| formula | symmetry | case | functional | remark | result |
|---|---|---|---|---|---|
| cubic SrTiO3 | - | Nb substitutional on Ti (NbTi), 1 of 8 replaced | r²SCAN | doubtful | total spin moment per cell 0.329 μ_B; max. atomic spin moment ms 0.082 μ_B |
| SiSe2 | C2/c | Br substituting for Se, 1 in 24 | rev-vdW-DF2 | doubtful: the moment doesn't fit the electron count, so bands are partly filled on this k-mesh | total spin moment per cell 0.554 μ_B; max. atomic spin moment ms 0.067 μ_B |
| wurtzite LiBr | - | neutral vacant Br site (VBr), periodic cell with 36 atoms | GGA-PBEsol | - | total spin moment per cell 1 μ_B; max. atomic spin moment ms 0.022 μ_B |
| BaMgSe2 | R-3m | P substitutional on Se (PSe), 1 of 14 replaced | GGA-PBE | - | total spin moment per cell 0.999 μ_B; max. atomic spin moment ms 0.269 μ_B |
| ordered GaAs0.5Sb0.5 | P3m1 | neutral Sb-on-Ga antisite (SbGa) (next to 1 As and 3 Sb), periodic cell with 36 atoms | mBJ | doubtful: the moment doesn't fit the electron count, so bands are partly filled on this k-mesh | total spin moment per cell 0.500 μ_B; max. atomic spin moment ms 0.060 μ_B |
| 15R-SiC | - | P substitutional on Si (PSi) (site 3 of 5), 1 of 20 replaced | GGA-PBE | doubtful | total spin moment per cell 0.101 μ_B; max. atomic spin moment ms 0.001 μ_B |
| K3SbSe4 | R3c | Sn substitutional on Sb (SnSb), 1 of 4 replaced | GGA-PBE | doubtful: the moment doesn't fit the electron count, so bands are partly filled on this k-mesh | total spin moment per cell 0.783 μ_B; max. atomic spin moment ms 0.088 μ_B |
| SiGe3O8 | C2 | Cl substituting for O (site 2 of 4), 12.5% Cl | r²SCAN | - | total spin moment per cell 1 μ_B; max. atomic spin moment ms 0.343 μ_B |
| Ga2Al3P2As3 | Cm | neutral vacant Al site (VAl) (site 2 of 3), periodic cell with 30 atoms | GGA-PBE | doubtful: the moment doesn't fit the electron count, so bands are partly filled on this k-mesh | total spin moment per cell 1.369 μ_B; max. atomic spin moment ms 0.197 μ_B |
| zincblende ScN | - | neutral vacant Sc site (VSc), periodic cell with 32 atoms | GGA-PBE | doubtful | total spin moment per cell 3 μ_B |
| GeCS4 | I-4 | In substitutional on Ge (InGe), 1 of 5 replaced | GGA-PBEsol | doubtful | total spin moment per cell 0.279 μ_B; max. atomic spin moment ms 0.026 μ_B |
| RbNbSe3 | Pm | neutral vacant Nb site (VNb), periodic cell with 30 atoms | PBE0 | doubtful | total spin moment per cell 0.000 μ_B; max. atomic spin moment ms 0.000 μ_B |
| TiSiO4 | C2 | N substitutional on O (NO) (site 5 of 5), dopant: N, 4.17% | LDA | - | total spin moment per cell 1 μ_B; max. atomic spin moment ms 0.687 μ_B |
| GaAlN2 | P3m1 | neutral Al vacancy (site 3 of 3), 48-atom cell | GGA-PBE | doubtful: the moment doesn't fit the electron count, so bands are partly filled on this k-mesh | total spin moment per cell 2.092 μ_B; max. atomic spin moment ms 0.425 μ_B |
| Mo2Se3Te | P3m1 | neutral Mo-on-Se antisite (site 1 of 3), 24-atom cell | LDA | - | total spin moment per cell 2 μ_B; max. atomic spin moment ms 1.325 μ_B |
| In2AlSb2As | P3m1 | Cd substitutional on In (CdIn) (next to 3 As and 1 Sb), dopant: Cd, 25% | GGA-PBEsol | doubtful | total spin moment per cell 0.001 μ_B; max. atomic spin moment ms 0.000 μ_B |
| VSeO4 | P21/c | neutral vacant Se site (Va_Se), periodic cell with 48 atoms | r²SCAN | - | total spin moment per cell 4 μ_B; max. atomic spin moment ms 0.700 μ_B |
| ordered W0.5Mo0.5O2 | P-6m2 | neutral vacant Mo site (VMo), periodic cell with 24 atoms | GGA-PBEsol | doubtful | total spin moment per cell 0.102 μ_B; max. atomic spin moment ms 0.025 μ_B |
| Cd4Zn2S3Se3 | P3m1 | As substituting for S (next to 1 Cd and 3 Zn), 1 in 9 | GGA-PBEsol | doubtful: the moment doesn't fit the electron count, so bands are partly filled on this k-mesh | total spin moment per cell 0.556 μ_B; max. atomic spin moment ms 0.111 μ_B |
| Ba3ZrHf2O9 | P4/mmm | Ga substituting for Hf, 1 in 4 | LDA | doubtful | total spin moment per cell 0.075 μ_B; max. atomic spin moment ms 0.007 μ_B |
| ordered CdSe0.5Te0.5 | P3m1 | Bi substitutional on Te (BiTe), 1 of 9 replaced | LDA | doubtful | total spin moment per cell 0.026 μ_B; max. atomic spin moment ms 0.004 μ_B |
| Mg2Zn4S3Te3 | P3m1 | Sb substitutional on S (SbS) (site 2 of 3), 1 of 9 replaced | PBE0 | doubtful | total spin moment per cell 0.000 μ_B; max. atomic spin moment ms 0.000 μ_B |
| InGa2Al2As5 | R3m | Sn substituting for As (next to 4 Al), 1 in 20 | r²SCAN | doubtful: the moment doesn't fit the electron count, so bands are partly filled on this k-mesh | total spin moment per cell 0.524 μ_B; max. atomic spin moment ms 0.073 μ_B |
| K2S | Fm-3m | Bi substituting for S, 1 in 8 | r²SCAN | - | total spin moment per cell 1.001 μ_B; max. atomic spin moment ms 0.349 μ_B |